DFT results

We ran r²SCAN+D3(BJ) on PdSe$_{2}$Cl$_{6}$ in P-1, No. 2 (P = 4 GPa) (remark: without LO-TO splitting) and found that its highest Γ-point phonon frequency is 410 cm⁻¹.
We ran PET-OMat-S (machine-learned potential) on SnSrSO$_{6}$ in P312, No. 149 (remark: without LO-TO splitting) and found that its highest Γ-point phonon frequency is 709 cm⁻¹.
When MgCa$_{4}$ in I4/m, No. 87 is calculated with HSE (remark: without LO-TO splitting), the highest Γ-point phonon frequency is 179 cm⁻¹.
When L12 Ni3Sn in Pm-3m (+1.6% uniaxial strain along [001]) is calculated with GGA-PBEsol (remark: without LO-TO splitting), the highest Γ-point phonon frequency is 262 cm⁻¹.